Computed values

compound; space group; case; theory; remark; result
cubic AlAs; -; nearest-neighbor Be_{Al}–V_{Al} pair; DFT-HSE06; Be_Al–v_Al can rearrange into a lower defect; "transition level above valence band (-2/-3) 1.32 eV; transition level below conduction band (-2/-3) 0.77 eV; transition level above valence band (-3/-4) 2.06 eV; transition level below conduction band (-3/-4) 0.03 eV"
Ga3AlSb4; P-43m; -; r2SCAN+rVV10; -; volume 28.6 Å³/atom
rutile GeO2; P4_2/mnm; nearest-neighbor Sb_{Ge}–V_{Ge} pair; DFT-r2SCAN; "the host may rearrange around Sb_Ge–v_Ge(+3); a lower state of Sb_Ge–v_Ge(+3) may be missing; the host may rearrange around Sb_Ge–v_Ge(+1)"; transition level above valence band (+3/+1) -0.40 eV
pre-perovskite PbTiO3; I4/m; Pb vacancy; r2SCAN with HSE06 band edges; further charges may be stable; "unpaired electrons (charge +1) 1; unpaired electrons (charge -2) 0.00"
TbHo3S6; P2_1/m; point defect Tm_{Tb}, under the most favorable growth conditions for the defect; r2SCAN with HSE06 band edges; -; formation energy with Fermi level in mid gap 0.28 eV
Sr3Sc2O5Te; P4/mmm; (102) surface, ending in half a plane of Sr over O, from the bulk band edges; DFT-r2SCAN; -; electron affinity 0.62 eV
GeF2; Pnma; (211) facet, terminated by a half layer of F over F, a half layer of Ge, a half layer of F and F, from the bulk band edges; DFT-HSE06; -; electron affinity 2.85 eV
RbLiMoO4; Cc; interstitial H; DFT-HSE06; -; "transition level above valence band (+1/0) 4.07 eV; transition level below conduction band (+1/0) 2.06 eV; transition level above valence band (0/-1) 5.17 eV; transition level below conduction band (0/-1) 0.97 eV"
Sr(OH)2; Pnma; point defect V_{H}, Wyckoff 4c, x = 0.41, y = 0.25, z = 0.19; r2SCAN with HSE06 band edges; -; emission width at 300 K (electron capture at charge 0) 0.75 eV
Ca2SnO4; Pbam; point defect Ca_{Sn}, under the most favorable growth conditions for the defect; r2SCAN with HSE06 band edges; -; formation energy with Fermi level in mid gap 1.85 eV
ZrPt; Cmcm; (001) surface, ending in ZrPt over ZrPt; DFT-r2SCAN; -; work function 4.00 eV
CsN3O4; Pca2_1; (010) facet, terminated by O over N, from the bulk band edges; DFT-HSE06; -; ionization energy 7.81 eV
thortveitite-type Ca2As2O7; -; -; DFT-r2SCAN; -; calculated least direct gap 4.48 eV
GaAl(BO3)2; R-3; (01-12) surface, ending in half a plane of O over half a plane of B2O2, half a plane of O and GaAl; DFT-r2SCAN; -; "filled surface states above valence top 0.76 eV; empty surface states below conduction bottom 0.71 eV; tensile surface stress averaged over directions 2.0 N/m"
zinc-blende GeSi; -; point defect W_{Si}; r2SCAN with HSE06 band edges; further charges may be stable; unpaired electrons (charge 0) 2
Hg3O2(SO4); P3_121; -; r2SCAN+rVV10; -; "exfoliation energy 40.0 meV/Å²; exfoliation energy 173 meV/atom; layer ionisation energy 6.50 eV"
zinc-blende ZnS; F-43m; As on S's site; DFT-HSE06; -; "zero phonon line (electron capture at charge 0) 2.24 eV; relaxation energy (electron capture at charge 0) 0.51 eV; mean phonon energy (electron capture at charge 0) 29 meV; lower bound on the Huang Rhys factor (electron capture at charge 0) 17.4; classical barrier to nonradiative capture (electron capture at charge 0) 1.47 eV; emission peak if radiative (electron capture at charge 0) 1.73 eV"
zircon-type ScPO4; -; point defect V_{O}; DD-RSH-CAM; -; "transition level above valence band (+2/0) 4.31 eV; transition level below conduction band (+2/0) 4.57 eV"
Ag3Sn2Ge3P6; I-43m; (110) facet, terminated by a half layer of Ag over Ge2P3; DFT-r2SCAN; -; work function 5.12 eV
Te2Se; P6_3mc; self-localized hole; r2SCAN+rVV10; no self-trapped carrier was found; trapping energy 0.00 eV
CoNiSi; Pnma; (100) facet, terminated by Co over Ni; DFT-r2SCAN; -; tensile surface stress averaged over directions 0.2 N/m
HfSnSi2O7; C2; point defect In_{Sn}; r2SCAN with HSE06 band edges; -; "zero phonon line (hole capture at charge -1) 2.20 eV; relaxation energy (hole capture at charge -1) 1.35 eV; mean phonon energy (hole capture at charge -1) 52 meV; lower bound on the Huang Rhys factor (hole capture at charge -1) 25.8; classical barrier to nonradiative capture (hole capture at charge -1) 0.14 eV; emission peak if radiative (hole capture at charge -1) 0.86 eV"
Pd(SO4)2; C2/m; (110) surface, ending in O over O and S; r2SCAN+rVV10; -; outer atoms move out from slab middle (O) 0.01 Å
La3Ni2B2N3; I4/mmm; (110) facet, terminated by La3B2N3 over 2 Ni; DFT-r2SCAN; -; work function 1.78 eV